Compound; Symmetry; Theory; Refractive index in the long-wavelength limit; Electronic dielectric constant; Refractive index n (λ = 589 nm); Δn(λ → ∞); Birefringence Δn at 589 nm; V_d
CaCoMg14O16; #47; r²SCAN+U shifted to the HSE06 gap; 1.72; 2.96; 1.74; 0.014; 0.016; 60